Crystal & Symmetry & Case & Functional & Result \\
\hline
La4Ti5Te3O24 & P1 & - & r²SCAN & bulk modulus 112 GPa \\
Ca4In2N & No. 141 & (101) surface plane & r²SCAN & work function 2.6 eV \\